| compound | space group | case | theory | remark | magnetic moment [μB per atom] |
|---|---|---|---|---|---|
| Mn1 Na2 S4 Sn1 | I-4 | same cell size and shape as Na2MnSnSe4 | DFT-LDA | - | 0.00 |
| cubic CaRuO3 | Pm-3m | - | SCAN+rVV10 | - | 0.40 |
| Hf1 Te6 Ti1 V1 | P3m1 | +1.6% biaxial strain in (0001), no Poisson relaxation | r2SCAN+D3(BJ) | doubtful: the cells may be in different spin or electronic states, so their differences needn't come from the stated change | 0.14 |
| Co3Pd2Fe3 | P3m1 | - | hybrid DFT (HSE06) | - | 1.94 |
| Al3 Co4 Nb2 | P-3m1 | - | DFT (r2SCAN) | - | 0.60 |
| As2 Ca1 Cr1 Ni1 | I-4m2 | 120° spiral magnetic order | DFT-LDA | - | 0.00 |
| Fe3 Ga4 Mn2 | P-3m1 | external pressure of 12 GPa | hybrid DFT (HSE06) | - | 1.67 |
| manganese tetraboride | Pnnm | +1% (100) biaxial strain | AM05 | - | 0.10 |